Computed values

Hf<sub>2</sub>TiRh<sub>2</sub>NiAl<sub>3</sub> (space group Amm2, No. 38), neutral Al vacancy (4-fold site), 27-atom cell; r2SCAN+SOC; density of states within about 0.4 eV of the Fermi level 0.508 states/eV per atom
Ba4In2O (space group I41/amd), Si substituting for In, 1 in 8; r2SCAN meta-GGA; density of states within about 0.4 eV of the Fermi level 0.356 states/eV per atom
RuCu<sub>3</sub>Zn<sub>4</sub> (space group P4/mmm, No. 123), neutral Zn vacancy, 32-atom cell; r2SCAN+SOC; density of states within about 0.4 eV of the Fermi level 0.348 states/eV per atom
MgPt<sub>2</sub>Ga (space group Fmmm, No. 69); r2SCAN meta-GGA; density of states within about 0.4 eV of the Fermi level 0.226 states/eV per atom
WRh<sub>5</sub> (space group P-62m, No. 189), neutral W vacancy, 36-atom cell; HSE06 hybrid DFT; density of states within about 0.4 eV of the Fermi level 0.833 states/eV per atom
Ta<sub>3</sub>W<sub>2</sub>Fe (space group P4/mmm, No. 123), Os-for-Fe substitution, 1 in 4; DFT (PBEsol); density of states within about 0.4 eV of the Fermi level 0.637 states/eV per atom; spin polarisation near the Fermi level 16.82 %; net spin moment of the cell 1.977 μB; largest spin moment on one atom 1.070 μB
TaVGe (space group Pnma), Zr substituting for V, 12.5% Zr; r2SCAN meta-GGA; density of states within about 0.4 eV of the Fermi level 0.402 states/eV per atom
Mg<sub>3</sub>WPt<sub>12</sub> (space group P4/mmm, No. 123), Ca-for-Mg substitution (site 1 of 2), 1 in 6; r2SCAN meta-GGA; density of states within about 0.4 eV of the Fermi level 0.644 states/eV per atom
IrCu (space group Fddd, No. 70); HSE06 hybrid DFT; density of states within about 0.4 eV of the Fermi level 0.582 states/eV per atom
Y<sub>2</sub>Sb (space group Pnma, No. 62); SOGGA; density of states within about 0.4 eV of the Fermi level 1.179 states/eV per atom
V<sub>3</sub>S<sub>5</sub> (space group P1, No. 1), neutral S vacancy (site 1 of 10), 32-atom cell; DFT (PBEsol); density of states within about 0.4 eV of the Fermi level 0.488 states/eV per atom; spin polarisation near the Fermi level 8.55 %; net spin moment of the cell 1.039 μB; largest spin moment on one atom 1.037 μB
MgCuSnS<sub>4</sub> (space group Imma, No. 74), neutral antisite S on the Cu sublattice, 28-atom cell; DFT-LDA (remark: doubtful: the cell, or its vacuum, may be too small for this result); density of states within about 0.4 eV of the Fermi level 0.413 states/eV per atom
Y3NiSn5 (space group P31m), neutral Sn vacancy (9-fold site), 27-atom cell; r2SCAN meta-GGA; density of states within about 0.4 eV of the Fermi level 0.557 states/eV per atom
La2Au3ZnGa4 (space group P-4m2), neutral La-on-Au antisite (4-fold site), 30-atom cell; HSE12; density of states within about 0.4 eV of the Fermi level 0.328 states/eV per atom
orthorhombic platinum monosilicide (space group Pnma, No. 62), Nb-for-Si substitution, 1 in 16; SOGGA; density of states within about 0.4 eV of the Fermi level 0.307 states/eV per atom
CrCoGe (space group P6<sub>3</sub>/mmc, No. 194), Ga-for-Ge substitution, 1 in 12; r2SCAN meta-GGA; density of states within about 0.4 eV of the Fermi level 0.571 states/eV per atom; spin polarisation near the Fermi level 24.29 %; net spin moment of the cell 39.8 μB; largest spin moment on one atom 2.878 μB